DFT results

- Ag3Cu3Sn2 [#6], +0.8% equibiaxial strain in (001): GGA-PBEsol density of states within about 0.2 eV of the Fermi energy 0.244 states/eV per atom, ΔE vs. the undeformed cell 0.596 meV atom⁻¹, average of the two in-plane principal stresses (tension taken as positive) 0.523 GPa
- spinel ZnCr2O4, +2.4% (001) biaxial strain, out-of-plane dimension fixed: optB86b-vdW+U (remark: not the ground state; doubtful: it includes the strain energy of another functional's geometry) ΔE vs. the undeformed cell -0.101 meV atom⁻¹
- BaSrIn2O5 [#9], uniaxial strain ∥ [100]: +1.5%: PBEsol+D3 average electron effective mass 0.25 m₀
- Sn5SSe2Te2 [Imm2], +3% biaxial strain in the (100) plane, other dimensions held: GGA-PBE ΔE vs. the undeformed cell 11.26 meV atom⁻¹, average of the two in-plane principal stresses (tension taken as positive) 1.786 GPa
- Na6CdCl8 [#225]: LDA average electron effective mass 0.44 m₀
- ordered In0.5Ga0.5As0.5Sb0.5 [#156]: PET-OMAD-S (machine-learned potential) cell volume per atom 28.4 A^3/atom
- NiCo2Si [#225]: GGA-PBEsol cell volume per atom 10.3 A^3/atom
- Mg2ZnO3 [#12], -3% (010) biaxial strain, out-of-plane dimension fixed: GGA-PBE average distance from each atom to its closest neighbor 2.066 angstrom, shortest Zn nearest-neighbour distance 2.104 angstrom, longest Zn bond length in the first coordination shell 2.141 angstrom
- ordered Ga0.75Al0.25N [#8], uniaxial strain ∥ [001]: +2.4%: GGA-PBEsol unit-cell edge length a 11.68 angstrom, b lattice parameter 3.142 angstrom, c lattice constant 5.608 angstrom, density 5.379 g/cm^3, average distance from each atom to its closest neighbor 1.928 angstrom, shortest N nearest-neighbour distance 1.907 angstrom
- TaNb2C3 [C2/c]: PET-OMat-S (machine-learned potential) Voigt–Reuss–Hill shear modulus 163.3 GPa, VRH Young's modulus 413.5 GPa, ω_max(Γ) of the simulation cell 643.2 cm⁻¹, energy per atom referenced to the Immm atomic arrangement 0.779 meV atom⁻¹
- Hf2Zr5N7 [#166], -2.25% (0001) biaxial strain, out-of-plane dimension fixed: GGA-PBE density of states within about 0.4 eV of the Fermi energy 0.314 states/eV per atom, ΔE vs. the undeformed cell 24.07 meV atom⁻¹, average of the two in-plane principal stresses (tension taken as positive) -14.70 GPa
- Cd2CuO2Cl2 [#139]: rev-vdW-DF2 cell volume per atom 15.3 A^3/atom